## protonolysis reaction BBr<sub>2</sub>OH(g) + H<sub>2</sub>O(g) → BBr(OH)<sub>2</sub>(g) + HBr(g)
transition-state theory with Eckart tunneling on PW6B95-D3(BJ)//ωB97X-D3(BJ) results
remark: the same calculation in ωB97M-V missed its lab check on rates
log₁₀[k<sub>∞</sub>(100 °C)/(cm³ molec⁻¹ s⁻¹)]: -18.2
log₁₀[k<sub>∞</sub>(200 °C)/(cm³ molec⁻¹ s⁻¹)]: -17.3
log₁₀[k<sub>∞</sub>(300 °C)/(cm³ molec⁻¹ s⁻¹)]: -16.6
log₁₀[k<sub>∞</sub>(400 °C)/(cm³ molec⁻¹ s⁻¹)]: -16.1

## amorphous oxide with a metal composition of In:Ga:Zn = 2:3:1, O atom (bonded to 2 In and 1 Ga; 3.39 Å from the defect) at an O vacancy (charge +2; the missing O was bonded to 1 In and 2 Ga; nearest metals In at 1.9 Å, Ga at 2.5 Å, Ga at 2.6 Å, Ga at 3.0 Å and Ga at 3.3 Å)
r2SCAN results
remark: not checked against measurements; a learned potential made the glass; without the cell's charged background, about 0.2 eV higher per unit of positive charge; with the core hole its sign may differ
O 1s binding energy shift in the initial-state approximation, relative to the O mean in the pristine film: 0.30 eV
initial-state oxygen 1s core-electron binding energy minus that of the same atom without the defect: 0.15 eV

## boron nitride (F-43m), B on the N site, net spin 2 μB at charge 0 and 1 μB at charge -1
DD-r²SCAN + one-dimensional multiphonon theory with HSE06 coupling results
remark: the spin is unsure; from an extrapolated curve; other routes probably dominate; such values missed their lab check badly, and real capture can be far faster
hole trapping cross-section at 300 K, direct multiphonon mechanism, trap charge -1 before capture: 1.7e-19 cm²

## monoclinic zirconia (P2<sub>1</sub>/c), Sc incorporated on the Zr sublattice paired with Mg incorporated on the Zr sublattice, in its lowest form at each charge
r2SCAN results
remark: the pair may not be bound; not checked against measurements
V<sub>rel</sub> (q = -3, E<sub>F</sub> = VBM): 3.6 Å³
trace of the relaxation volume tensor for q = -3, E<sub>F</sub> at the CBM: 3.2 Å³
rate of change of the formation energy with equibiaxial tensile strain in (001), charge -3, Fermi level at the top of the valence band: -83 meV/%
strain derivative of the defect formation energy under uniaxial tension along [100], charge state -3, Fermi level at the VBM: -125 meV/%

## (001)-oriented Si with an otherwise Cl-saturated 2×1 surface reconstruction, reaction GeH3SiH3(g) → GeH2SiH3* + H* (dissociative adsorption) at the two atoms of one dimer (bare Si and bare Si), 2.36 nm² cell
r²SCAN+rVV10 results
TS bond length of the new Ge-Si bond: 3.33 angstrom
TS bond length of the new H-Si bond: 1.58 angstrom
saddle-point distance R(Ge···H) of the bond broken in the reaction: 1.85 angstrom

## N on C's site near the interface of nitrided SiO2 on the polar faces of 4H-SiC, 3.8 Å into the 4H-SiC from interface 1, the Si face, (0001), of 4H-SiC against nitrided SiO2
HSE06 results
remark: one site in one model; shallow levels aren't counted
most stable charge state from the VBM to the CBM of 4H-SiC: 1 e

## gas-phase reaction Nb(SiH3)F4 → NbF4 + SiH3
ωB97M-V//PBE0-D3(BJ) results
remark: not checked against measurements
Gibbs free energy change of the reaction at 700 K and 1 bar: 61 kJ mol⁻¹

## the reaction CH3CH(CH3)OH* → CH3CH(CH3)O* + H* on Ru(0001) precovered with 5.9 CH3 per nm², 1.02 nm² cell
rev-vdW-DF2 results
stretched O-H bond length in the TS geometry (bond breaking): 1.41 angstrom
TS imaginary mode frequency with a frozen slab (absolute value): 1121 cm⁻¹
q<sub>ads</sub>(TS), net Bader charge: -0.40 e
ZPE correction to E<sub>a</sub>,fwd: -0.21 eV

## adsorbate-free Al(111) surface, ordered monolayer of the alcohol C12H26O (R-OH → RO* + ½ H2, R = dodecyl), 4.15 molecules per nm², 2 per cell
rev-vdW-DF2 results
remark: this kind of calculation missed its lab check
SAM thickness (uncoated surface's top atom to molecules' top atom, H atoms excluded): 13.2 angstrom

## bare Mo(110) slab, O atom (bonded to C, and to 2 Mo of the surface; one of 2 alike) of intact adsorbed dicobalt hexacarbonyl tert-butylacetylene, coverage 0.65 per nm²
RPBE ΔSCF on r²SCAN+rVV10 geometries results
remark: not checked against measurements; partly dissociated, with a bond stretched by over 18%
ΔE<sub>B</sub>(O 1s) + Φ(adsorbate-free surface), relative to gaseous Co2(CO)6(HC≡CtBu), O bonded to C: -3.57 eV

## low-cristobalite SiO<sub>2</sub>(101) carrying 4.9 single silanol (≡Si–OH) sites per nm², etch step (*NH)SiF2(CH3) + HF(g) + NH3(g) → *NH2 + NH3(g) + SiF3(CH3)(g) (HF breaking the last Si-N back bond, with NH3 as the proton's relay), 1.63 nm² cell
r²SCAN+rVV10 results
remark: not checked against measurements
E(separated products) − E(separated reactants): -0.44 eV
E(separated products) − E(separated reactants) at the best site found: -0.64 eV
energy change on forming the adsorbed products from the separated reactants: -1.31 eV

## near-interfacial F_i defect in an a-Al<sub>2</sub>O<sub>3</sub>/a-InGaZn<sub>4</sub>O<sub>7</sub> stack, 3.7 Å into the amorphous Al2O3 from interface 1, bonded to 1 Al at charge +1, bonded to 2 Al at charge -1
HSE06 results
remark: one site in one model; a metastable level; includes a wider rearrangement of the stack; involves a charge at which the stack's own anions bond to each other; the defect moves or rebonds away from this site; its depth differs with its charge; this method missed its lab check; includes rebonding
mass-weighted distortion ΔQ (+1/0): 22.0 amu^½ Å

## amorphous GeS2, one NH3 molecule, at one cell's bottleneck, in a ring of 9 Ge and 9 S atoms, centred 2.21 Å from the nearest atom of the undisturbed glass, closest contact N to Ge 2.17 Å, at the transition state
r²SCAN+rVV10 results
remark: a learned potential made the glass; a lower path may be missing; the top is approximate, as no saddle converged
q<sub>Bader</sub>(molecule): 0.13 e
largest bond distance within the molecule: 1.025 angstrom
largest atomic displacement u<sub>max</sub> (glass atoms only): 0.89 angstrom
distortion energy of the glass matrix: 0.94 eV

## 4H-silicon carbide, C-site vacancy paired with vanadium incorporated on the Si sublattice, 4H polytype, charge +2, spin 1/2, on the hexagonal site of C and the quasi-cubic site of Si, about Cs symmetry, nucleus: Si with 3 C at 1.84 to 1.86 Å, 2.94 Å from the atom with the most spin
PBEsol on HSE06 geometries results
remark: the isotropic part lacks core polarization
²⁹Si isotropic hf coupling (A<sub>xx</sub> + A<sub>yy</sub> + A<sub>zz</sub>)/3: 3.97 MHz
anisotropic part b of the silicon-29 hyperfine interaction (where A∥ = a + 2b): -2.67 MHz

## bond cleavage in SiH<sub>2</sub>Cl<sub>2</sub>* yielding SiH<sub>2</sub>Cl* and Cl* on the Co/Si-terminated (100) facet of CoSi decorated with Si adatoms at 13.7 nm⁻², 1.17 nm² cell
rev-vdW-DF2 results
remark: not checked against measurements
reaction energy relative to isolated adsorbed species, without coadsorbate interactions: -1.03 eV

## tungsten mononitride (Pm-3m), migration of the C interstitial, on the way C takes a site of N and pushes that atom out, at the highest saddle for diffusion in three dimensions, C next to 1 N
r2SCAN results
d<sub>min</sub>(C-N): 1.38 angstrom
d(C–nearest ideal N site): 1.43 angstrom
C jump distance: 2.00 angstrom

## bixbyite In2O3 (Ia-3), W on In's site next to Zn on In's site, in its lowest form at each charge
HSE06 results
remark: not checked against measurements
formation energy change ΔE<sub>form</sub> at the VBM for defect charge +2 and a -1.5% hydrostatic change in cell volume: -63 meV
formation energy change ΔE<sub>form</sub> at the VBM for defect charge +2 and a +1.5% hydrostatic change in cell volume: 50 meV
ΔE<sub>f</sub> at -2% biaxial strain in the (001) plane, lowest-energy defect orientation, q = +2, E<sub>F</sub> = E<sub>VBM</sub>: -83 meV
ΔE<sub>f</sub> at +2% biaxial strain in the (001) plane, lowest-energy defect orientation, q = +2, E<sub>F</sub> = E<sub>VBM</sub>: 36 meV
change in defect formation energy at -1% strain under uniaxial stress along [110] for charge state +2, most favorable orientation, Fermi level at the VBM: -23 meV
change in defect formation energy at +1% strain under uniaxial stress along [110] for charge state +2, most favorable orientation, Fermi level at the VBM: -13 meV

## surface reaction RuH<sub>2</sub>(PF<sub>3</sub>)_ads → RuH(PF<sub>3</sub>)_ads + H_ads on RuAl(110), Al/Ru termination
rev-vdW-DF2 results
remark: this method missed its lab check; a ligand is bound by another atom than usual
E<sub>TS</sub> − E<sub>IS</sub>, with the adsorbed reactant as initial state: 0.12 eV

## SiH<sub>2</sub>Cl<sub>2</sub> on Si-terminated TaSi<sub>2</sub>(10-12) with 7.9 preadsorbed CH<sub>3</sub>O per nm², 1.53 nm² cell
optB88-vdW//rev-vdW-DF2 results
remark: the same calculation in rev-vdW-DF2 missed its lab check on clean surfaces; the surface itself rearranges; the layer rearranges into a lower form than its reference; an adsorbed state may be short-lived; it may split as it lands; the layer has a lower arrangement that the search missed; the search may have missed a lower arrangement of the layer; may include a further rebuilding of the surface
binding energy to the surface (negative if bound): -0.45 eV

## the gas-phase protolysis Ga(CH3O)2F + CH3OH → Ga(CH3O)3 + HF
collision-limit rate theory on r²SCAN-D4//ωB97X-D3(BJ) results
remark: the same calculation in ωB97M-V missed its lab check on rates; no saddle was found, and the real rate may be far lower
upper bound on log10 k<sub>HPL</sub> at 100 °C (k in cm³/molecule/s): -14.5
upper bound on log10 k<sub>HPL</sub> at 200 °C (k in cm³/molecule/s): -13.6
upper bound on log10 k<sub>HPL</sub> at 300 °C (k in cm³/molecule/s): -13.0
upper bound on log10 k<sub>HPL</sub> at 400 °C (k in cm³/molecule/s): -12.5

## isolated Mo adatom on the single-layer Cu0.75Mo0.25/Cu(111) surface alloy
r²SCAN+rVV10 results
remark: this method missed its lab check on metal adatoms; functionals disagree on its spin; the added element's arrangement is assumed
adatom adsorption energy, E<sub>ads</sub> = E(slab+atom) − E(slab) − E(atom): -3.926 eV

## SiH<sub>3</sub>Cl adsorbed on Si-terminated NbSi<sub>2</sub>(10-12) precovered with 6.5 Br per nm², 1.53 nm² cell
rev-vdW-DF2 results
remark: the surface itself rearranges
net atoms-in-molecules (AIM) charge of the adsorbate: -0.01 e
ΔWF on adsorption: 0.08 eV
highest harmonic vibrational frequency of the adsorbate: 2216 cm⁻¹

## cubic gallium arsenide, H at an interstitial site paired with an As-site vacancy, charge 0, Cs symmetry, atom: the defect's H, with 1 Ga as neighbours
r2SCAN results
remark: the cell may be too small
highest single-atom vibrational wavenumber with all other atoms frozen: 1787 cm⁻¹
second-highest vibrational wavenumber from the single-atom partial Hessian (all other atoms frozen): 525 cm⁻¹
single-atom vibrational frequency in the softest direction with all other atoms frozen: 487 cm⁻¹

## gaseous Co(CF3)(CO)3, name: tricarbonyl(trifluoromethyl)cobalt
r²SCAN-D4//ωB97X-D3(BJ) results
remark: not checked against measurements; a ground state's spin is unsure
adiabatic ionization energy (AIE): 8.30 eV
VEA: 1.67 eV

## reaction SiH3CH3* → SiH2CH3* + H* on Si-terminated PtSi(011) (axes b < a < c) precovered with 4.4 PF3 per nm², 1.58 nm² cell
harmonic transition-state theory on RPBE//rev-vdW-DF2 results
remark: the layer has a lower arrangement that the search missed; counts from the reactant's rearranged layer; the search may have missed a lower arrangement of the layer; any barrier to entering the layer is left out
log10 of the reactive sticking coefficient at 300 °C, neglecting site blocking by the layer: -14.3

## LaCl3(10-10), reaction La* + PF3(g) → La(PF3)* at a top La atom (originally bonded to 8 Cl), 1.96 nm² cell
r²SCAN+rVV10 results
remark: not checked against measurements
reaction energy of the ligand's uptake: -0.55 eV

## hydroxylated anatase TiO2(001), with 4.7 terminal OH per nm², C atom (in C4H13N2Si; bonded to 3 H and N; 4.1 Å above the adsorbate-free surface's top heavy atom; one of 3 alike) of the adsorbed product of the step O-H* + SiH(NMe2)3 → O-SiH(NMe2)2* + HNMe2, coverage 0.78 per nm²
r²SCAN ΔSCF on r²SCAN+rVV10 geometries results
remark: not checked against measurements; the real surface's full reconstruction is left out; the product may have lower forms
C 1s core-level shift (CLS) referenced to C with 3 H and one N as bonded neighbors in the free tris(dimethylamino)silane (3DMAS) molecule: 0.30 eV
ΔBE_initial(C 1s) vs. C bonded to 3 H and N in SiH(NMe2)3(g): 1.09 eV
ΔE<sub>FS</sub>, final-state part of the C 1s CLS referenced to C bound to 3 H and N in gaseous HSi(NMe2)3: -0.79 eV

## pre-reactive complex for the oxidative addition reaction Pt(CH<sub>3</sub>)<sub>2</sub>(CO) + SiH<sub>2</sub>Cl<sub>2</sub> → Pt(SiH<sub>2</sub>Cl)(CH<sub>3</sub>)<sub>2</sub>Cl(CO) in the gas phase, singlet
PW6B95-D3(BJ)//ωB97X-D3(BJ) results
remark: not checked against measurements
enthalpy relative to the separated reactants at 298 K: -80.3 kJ mol⁻¹

## ferroelectric orthorhombic (Pca2_1) Hf<sub>0.5</sub>Zr<sub>0.5</sub>O<sub>2</sub> with 1.56% uncompensated oxygen vacancies (per O site), (111) film at 0% biaxial strain, one quasi-random Hf16Zr16O63 cell, uniform polarization reversal with oxygen crossing the cation planes, through Pbcm
r²SCAN+rVV10 results
remark: this method missed its lab check; real films switch at far lower fields
forward-switching intrinsic E<sub>c</sub>, from the steepest gradient of the energy–polarization path: 15.2 MV/cm
ideal coercive field from the steepest point of the switching energy profile, backward: 15.7 MV/cm

## amorphous SiBCN (hydrogen content 8 at.%, cell composition Si<sub>28</sub>B<sub>24</sub>N<sub>54</sub>C<sub>8</sub>H<sub>10</sub>), reaction B-N + HBr → B-Br + H-N of one molecule with one B-N bond, at one 1.47 Å bond picked for a low product, with the attacked B bonded to 3 N, and the leaving N to 3 B at angles of 96° and 118° to the bond, in the product
r²SCAN+rVV10 results
remark: the glass is a bond-switching model; the attacked bond doesn't fully break
attacked-B Bader charge: 2.16 e
QTAIM charge of the leaving N atom: -1.94 e
Bader charge on the Br atom of the molecule: -0.59 e
Bader charge on the transferred H atom: 0.44 e

## (001) surface of monoclinic HfO<sub>2</sub>, hydroxylated with 7.6 bridging OH per nm², reaction O-H* + (O)2GaMe* → (O)3Ga* + CH4 (later ligand exchange; following O-H* + GaMe3 → O-GaMe2* + CH4 and then O-H* + O-GaMe2* → (O)2GaMe* + CH4; the grafted Ga is bonded to three O of the surface), 1.06 nm² cell
HSE06-D3(BJ)//r²SCAN+rVV10 results
remark: not checked against measurements; may be largely strain
energy of reaction including desorption of the gaseous product: 1.77 eV
reaction energy to the adsorbed products, before desorption: 1.55 eV
desorption energy of the gaseous byproduct: 0.21 eV

## bare Ir(111), ordered monolayer of the carboxylic acid C3H6O2 (R-COOH → RCOO* + ½ H2, R = ethyl), 5.24 molecules per nm², 1 per cell
optB88-vdW on rev-vdW-DF2 geometries results
remark: not checked against measurements; noisy by about 0.05 eV
substrate work function before coating: 5.77 eV